Simulation summary

Task: estimate the r2SCAN+rVV10 result for a Bi dopant on a Mo site in 2H-molybdenum ditelluride (P6₃/mmc, No. 194) (remark: this charge state isn't settled).
Answer: Bader charge of the Bi atom in charge state +1 0.74 e, Bader charge of the Bi atom in charge state 0 0.75 e and Bader charge of the Bi atom in charge state -1 0.70 e